OsRu₈ [I4/mmm] was studied in r2SCAN, where its calculated electronic band gap equals 0.00 eV.
ReNb₈ [I4/mmm] was studied in r2SCAN, where its volume per atom equals 17.6 Å^3/atom.